LDA gives CuAlSTe in #24 a cell volume per atom of 21.5 Å³ per atom.

r2SCAN predicts that Ta2Se3 in P21/m (+2.4% biaxial strain in the (100) plane, other dimensions held) has a ⟨dNN⟩ of 2.589 angstrom, a shortest Ta nearest-neighbour distance of 2.519 angstrom and a longest Ta bond length in the first coordination shell of 3.193 angstrom.

GFN1-xTB (tight binding) gives In2AlP2As in #119 a G_VRH of 22.64 GPa, an isotropic Young's modulus in the Voigt–Reuss–Hill (VRH) scheme of 60.93 GPa, an elastic stiffness coefficient c11 of 103.9 GPa, an elastic stiffness coefficient c12 of 40.95 GPa, an elastic stiffness coefficient c13 of 55.17 GPa and an elastic stiffness coefficient c33 of 81.13 GPa.

r2SCAN+SOC gives BeZn3STe3 in #160 a cell volume per atom of 24.8 Å³ per atom.

PBEsol gives Ga4B3Sb7 in #160 a formation energy per atom of 0.25 eV atom⁻¹.

MS-PBEl predicts that Rh5Pt in #123 has a mean density of states in a window of roughly ±0.2 eV centred on EF of 1.286 states/eV per atom.

LDA predicts that TaRuCoZn in #216 has a cell volume per atom of 13.1 Å³ per atom.

PBEsol gives YAuOS in #67 a G_VRH of 38.05 GPa, an isotropic Young's modulus in the Voigt–Reuss–Hill (VRH) scheme of 100.9 GPa, a Poisson's ratio (Hill) of 0.326, a speed of sound (longitudinal, polycrystalline) of 4.263 km s⁻¹ and a speed of sound (shear waves, polycrystal) of 2.167 km s⁻¹.